At the r2SCAN+rVV10 level, β-Si3N4(10-10) with 4.5 NH2 and 4.5 NH per nm², after adsorbing 3.0 HF per nm² (1.32 nm² cell) shows an average Bader charge on added F atoms coordinated to 1 Si of -0.89 e and a mean F-Si bond distance for added F coordinated to 1 Si of 1.613 Å. According to HSE06 hybrid DFT, N on O's site near the interface of amorphous Al2O3 on amorphous InGaZn4O7 (0.8 Å into the amorphous Al2O3 from interface 1, at a site bonded to 2 Al + 1 Zn) (remark: one site in one model; shallow levels aren't counted) has a lowest-formation-energy charge state with the Fermi level at the valence band edge of amorphous InGaZn4O7 of 1 e and a thermodynamically stable charge state for EF at the a-InGaZn4O7 CBM of -1 e. According to HSE06 ΔSCF, an O atom (bonded to 1 H at 0.98 Å, 1 Ga at 1.87 Å, 1 Zn at 2.22 Å and 1 In at 2.30 Å; bonded to the added H; 2.3 Å into the amorphous InGaZn4O7 from the interface) at a Zn vacancy with added H (charge +2; spin moment 1 μB; 2.5 Å into the amorphous InGaZn4O7 from the interface) in a stack of amorphous InGaZn4O7 with an amorphous HfO2 overlayer (remark: atoms' shifts narrowly missed their lab check; one small model of the interface; the mean of any spin-split line; includes a wider rearrangement of the stack; atoms move off their sites; the passivant doesn't stay bonded at the defect) has an O 1s BE shift (reference: mean peak position inside the amorphous InGaZn4O7, defect absent) of 1.43 eV. According to transition-state theory on RPBE with PBEsol's prefactor, an Y adatom on Ti(0001) (remark: the same calculation in r2SCAN+rVV10 missed its lab check on barriers; only a scale, as the barrier is under 3 kT) has a single-path hopping rate in the most favourable direction at 25 °C of 1.1e+11 s⁻¹, a single-path hopping rate in the most favourable direction at 100 °C of 1.7e+11 s⁻¹, a single-path hopping rate in the most favourable direction at 250 °C of 2.9e+11 s⁻¹ and a single-path hopping rate in the most favourable direction at 400 °C of 3.8e+11 s⁻¹. According to rev-vdW-DF2, the band of the antisymmetric deformation of CH3 bonded to N (12 modes per cell) at the reacting site after the step Hf-O-H* + Hf(NMe2)4 → Hf-O-Hf(NMe2)3* + HNMe2 (earlier: HfCl4 binds at O-H and loses Cl as HCl, then H2O replaces the grafted group's Cl with OH, releasing HCl (three times)) on OH-terminated α-cristobalite SiO2(101) with 4.9 single Si-OH groups per nm² (1.6 nm² cell) (remark: such values missed their lab check in r2SCAN+rVV10; the product may have lower forms) has a mean harmonic wavenumber weighted by IR intensity of 1438 cm-1. According to r2SCAN+rVV10, the band of the bend of SiH bonded to two Cl and Ge (the lower in wavenumber of 2 such; one mode per cell) at the reacting site after the step SiHCl3(g) → SiHCl2* + Cl* (at two bonded surface atoms (bare Ge and bare Ge)) on otherwise H-covered Si(110) (1.3 nm² cell) (remark: the product may have lower forms) has a harmonic frequency of 747 cm-1 and an ω_harm (D in place of H) of 560 cm-1. According to LAK on r2SCAN geometries, an In atom (bonded to 5 O; 3.88 Å from the defect) at an O vacancy (charge 0; the missing O was bonded to 2 Ga and 1 Zn; nearest metals Zn at 1.6 Å, Ga at 1.7 Å, Ga at 2.3 Å, Ga at 2.8 Å and Zn at 3.7 Å) in amorphous In-Ga-Zn oxide (In:Ga:Zn = 1:2:1) (remark: such values missed their lab check, which had only other elements; a learned potential made the glass) has a QCC C_Q for In-115 of 152 MHz. At the ωB97M-V//r2SCAN+rVV10 level, the reaction Al(Me2amd)3* → Al vacancy + Al(Me2amd)3(g) (Me2amd = N,N'-dimethylacetamidinate) at a top Al atom (originally bonded to 3 F and 3 O) on fluorinated α-Al2O3(0001) with 10.2 F/nm² (in a rebuilt form of the surface, 1.37 nm² cell) (remark: not checked against measurements; a state may be metastable; the surface has many rebuilt forms, and lower ones may exist) shows a desorption energy of the etching product of 6.21 eV. According to r2SCAN ΔSCF on r2SCAN+rVV10 geometries, an O atom (in CH3O; bonded to C, and to 2 In of the surface) of the adsorbed product of the step OH* + MeOH → OMe* + H2O on In2O3(111) (bixbyite, hydroxylated, bridging OH: 3.4 nm⁻²) (coverage 0.56 per nm²) (remark: the product may have lower forms) has an O 1s binding energy (referenced to the vacuum level of the adsorbate-free surface, calibrated to one measured line) of 535.08 eV, a XPS chemical shift of O 1s from the substrate component of 1.21 eV, an initial-state component of the O 1s binding energy shift with respect to the substrate line of 0.25 eV and an O 1s final-state shift vs. the substrate line of 0.96 eV. According to HSE06 on r2SCAN geometries, Ce_Zn-doped MgZnO2 (Pmc21) at 6.25% site fraction, 1.3×10²¹ Ce/cm³ (ordered alloy, periodic array of neutral dopants, at the undoped r2SCAN lattice, no spin-orbit coupling) (remark: not checked against measurements) has a doped-to-undoped band velocity ratio at the Fermi surface, corrected for supercell band folding of 1, an unfolded spectral weight at the Fermi level of 93 %, a site-projected band weight on Ce (Fermi surface) of 3.4 % and a wavefunction weight of the undoped band on the replaced atom at kF of 1.9 %. At the binary-encounter-Bethe (BEB) theory on G0W0 levels//ωB97X-D3(BJ) level, gaseous ScCp2 (name: bis(cyclopentadienyl)scandium) (remark: not checked against measurements) shows a k_ion (Maxwellian electrons, kBT = 2 eV) of 2.7e-15 m³/s, a k_ion (Maxwellian electrons, kBT = 3 eV) of 1.3e-14 m³/s, a k_ion (Maxwellian electrons, kBT = 5 eV) of 5.7e-14 m³/s and a k_ion (Maxwellian electrons, kBT = 10 eV) of 2.4e-13 m³/s. At the r2SCAN + T-matrix and Boltzmann transport level, interstitial Fe in zinc-blende ZnSe [F-43m] (charge +1, 3 unpaired electrons, no free-carrier scattering, 1e20 defects/cm³) (remark: this method missed its lab check on dopants that give free carriers; the defect's scattering is probably a little low; leaves out scattering by the defect's spin or reorientation) shows an average phonon-defect scattering rate at 0.5 THz due to force-constant changes only of 0.063 ns⁻¹, an average phonon-defect scattering rate at 1 THz due to force-constant changes only of 1.9 ns⁻¹, an average phonon-defect scattering rate at 1.5 THz due to force-constant changes only of 26 ns⁻¹, an average phonon-defect scattering rate at 2 THz due to force-constant changes only of 44 ns⁻¹ and an average phonon-defect scattering rate at 3 THz due to force-constant changes only of 41 ns⁻¹. At the optB88-vdW//rev-vdW-DF2 level, cyclo[CH2CH2CH2CH2CHCH]* + * → cyclo[CH2CH2CH2CHCHCH]* + H* on RuAl(110) (Al/Ru-terminated) (remark: the same calculation in rev-vdW-DF2 missed its lab check) shows an energy barrier for the surface reaction from the adsorbed initial state of 0.28 eV and an Ea,app (from the gas-phase reactant) of -0.98 eV. According to r2SCAN meta-GGA, a N–Na defect pair (N_O–Na_Zn) in B4 zinc oxide (charge -1, C3v symmetry, local vibrational mode: the highest of 2, 2-fold degenerate) has a fractional contribution of the defect's nitrogen atom to the kinetic energy of the mode of 0.83, a largest single-atom fractional contribution to the mode kinetic energy among the 3 Zn neighbors 1.92 Å away from the N of the defect of 0.03, a squared amplitude of the normalized mass-weighted eigenvector on a Zn atom 1.92 Å from the defect N, 2nd largest of 3 such values of 0.03 and a 3rd largest fractional contribution to the mode kinetic energy among the 3 Zn neighbors 1.92 Å away from the N of the defect of 0.03. At the DFT (PBEsol) level, perovskite SrZrO3 with 1 Ga for Zr and 1 F for O in 8 formula units (lowest arrangement found, stress-free, space group P1, pseudocubic axes a ≤ b ≤ c) (remark: the same calculation in r2SCAN+rVV10 missed its lab check; the cell is polar, so this may be a frozen ferroelectric's response) shows a soft TO mode frequency for E ∥ a of 219 cm-1, a frequency of the b-polarised soft phonon of 195 cm-1, a wavenumber of the soft transverse optical phonon polarised along c of 100 cm-1, a ratio of the soft-mode dielectric strength to the ionic permittivity along a of 0.19, a b-axis soft-mode contribution normalized to the b-axis ionic dielectric constant of 0.09 and a soft-mode share of the c-axis lattice permittivity of 0.10. At the PBE0-D3(BJ) on r2SCAN+rVV10 geometries level, the reaction Ti-O + NH3 → Ti-NH2 + H-O of one molecule with one Ti-O bond in amorphous TiSi2O6 (at one 2.18 Å bond picked for a low product, with the attacked Ti bonded to 6 O, and the leaving O to 3 Ti at angles of 92° and 98° to the bond) (remark: barely checked against measurements; a learned potential made the glass; other bonds change too; probably about 0.2 eV too low, to judge by coupled cluster on molecules; the search is unsure in glasses with a metal; includes the molecule's move from another atom, where it may react more easily) shows an E_act with respect to the molecule's most favorable state next to the bond of 1.19 eV. At the optB88-vdW on rev-vdW-DF2 geometries level, an ordered monolayer of the thiol C11H22S (R-SH → RS* + ½ H2, R = undec-10-enyl) on pristine Au(111) (5.49 molecules per nm², 2 per cell) (remark: not checked against measurements; without the metal adatoms that real thiolates bind; without the herringbone reconstruction) shows a reaction energy per molecule relative to the uncoated surface and gas-phase molecules (negative = favorable) of -1.56 eV. According to rev-vdW-DF2, single H atom on Al3Sc(111) (Al/Sc termination) with 4.3 preadsorbed N(CH3)2 per nm² (1.16 nm² cell) has a sum of net atomic Bader charges over the adsorbate of -0.85 e, an adsorption-induced work function change of -0.02 eV and a highest unscaled harmonic adsorbate frequency ω_max of 1078 cm-1. At the HSE06 hybrid DFT level, Co on the Hf site (Co_Hf) in HfSiO4 (hafnium silicate) [I4_1/amd, #141] (charge 0, spin 5/2, about Cs symmetry, nucleus: Co with 6 O at 1.98 to 2.12 Å, part of the defect and with the most spin) (remark: not checked against measurements) shows a ⁵⁹Co NQCC of 194 MHz and an EFG asymmetry (Vxx − Vyy)/Vzz of 0.61. At the r2SCAN on r2SCAN+rVV10 geometries level, one triplet O2 molecule in Na2Si2O5 (amorphous) (at one cell's lowest site, centred 2.8 Å from the nearest atom of the undisturbed glass, closest contact O to Na 2.62 Å) (remark: not checked against measurements; a learned potential made the glass; the search can miss sites where the gas takes an electron or reacts) shows an energy of solution from the gas phase (negative if energetically favourable) of 0.00 eV. At the rev-vdW-DF2 level, the band of the bend of OH bonded to three La (the highest in wavenumber of 4 such; one mode per cell) at the reacting site before the step O-H* + O-HfCl3* → (O)2HfCl2* + HCl (earlier: HfCl4 binds at O-H and loses Cl as HCl) on hydroxylated h-La2O3(0001) (10.0 OH nm⁻²) (1.2 nm² cell) (remark: not checked against measurements; one of several forms of this termination) shows an IR intensity per cell with the field normal to the surface of 0.3 km/mol. According to DD-PBE0 on HSE06 geometries, Tc on Mg's site in MgO [Fm-3m] (charge +1, spin 1, about D4h symmetry, nucleus: Tc with 6 O at 2.05 to 2.12 Å, part of the defect and with the most spin) has a ∫(ρ↑ − ρ↓) dV over the atom's Voronoi cell of 1.660 electrons. At the binary-encounter-Bethe (BEB) theory on G0W0 levels//ωB97X-D3(BJ) level, gaseous PtBr2(CO)2 (name: dibromodicarbonylplatinum) (remark: not checked against measurements) shows a k_ion (Maxwellian electrons, kBT = 2 eV) of 7.3e-16 m³/s, a k_ion (Maxwellian electrons, kBT = 3 eV) of 5.5e-15 m³/s, a k_ion (Maxwellian electrons, kBT = 5 eV) of 3.2e-14 m³/s and a k_ion (Maxwellian electrons, kBT = 10 eV) of 1.5e-13 m³/s. At the r2SCAN+rVV10 level, Ruddlesden-Popper-type Sr4Ti3O10 with 1 K and 1 Ta substituting for Sr and Ti, respectively, per 2 formula units (lowest arrangement found, stress-free, space group C2, the ideal Ruddlesden-Popper cell's axes a ≤ b) (remark: not checked against measurements) shows a unit-cell edge length a of 3.891 Å, a length of lattice vector b of 3.892 Å, a c-axis lattice constant of 28.551 Å, a V/Z of 216.16 Å³ and an average M–X–M angle between connected octahedra of 170.9 degrees.